Within r2SCAN, Ca on Zr's site next to a vacancy of O in monoclinic ZrO2 (space group P21/c) (charge 0, on the O site with 3 Zr at 2.05 to 2.16 Å) (remark: such values missed their lab check) is found to have an initial-state ΔBE(O 1s) vs. defect-free crystal (single atom at r = 2.2 Å from defect center) of -0.17 eV, an initial-state ΔBE(O 1s) vs. defect-free crystal (single atom at r = 2.3 Å from defect center) of -0.59 eV, an oxygen 1s initial-state core-level shift (CLS) in binding energy with respect to the pristine crystal, for the one atom with the lower value among 2 inequivalent types 2.5 Å from the center of the defect of -0.41 eV, an initial-state O 1s core-level binding energy shift relative to the pristine crystal for an atom 2.5 Å from the defect center (higher value of 2 inequivalent site types at that distance) of -0.30 eV, an initial-state ΔBE(O 1s) vs. defect-free crystal (single atom at r = 2.8 Å from defect center) of 0.29 eV and an oxygen 1s initial-state core-level shift (CLS) in binding energy with respect to the pristine crystal, for the one atom with the lower value among 2 inequivalent types 3.1 Å from the center of the defect of 0.04 eV.
C on O's site next to Hf on Al's site in alpha-Al2O3 (space group R-3c) (charge -1) was studied in r2SCAN (remark: such values missed their lab check), where its initial-state O 1s core-level binding energy shift relative to the pristine crystal for an atom 3.1 Å from the defect center (higher value of 2 inequivalent site types at that distance) equals -0.42 eV, its oxygen 1s initial-state core-level shift (CLS) in binding energy with respect to the pristine crystal, for the one atom with the lower value among 2 inequivalent types 3.2 Å from the center of the defect equals -0.68 eV, its initial-state O 1s core-level binding energy shift relative to the pristine crystal for an atom 3.2 Å from the defect center (higher value of 2 inequivalent site types at that distance) equals -0.46 eV, its initial-state ΔBE(O 1s) vs. defect-free crystal (single atom at r = 3.6 Å from defect center) equals -0.40 eV and its initial-state ΔBE(O 1s) vs. defect-free crystal (single atom at r = 3.7 Å from defect center) equals -0.72 eV.